| formula | symmetry | functional | remark | highest-frequency Γ mode without LO–TO splitting [1/cm] |
|---|---|---|---|---|
| KLaTi2O6 | Fm-3m | PBEsol | without LO-TO splitting | 836 |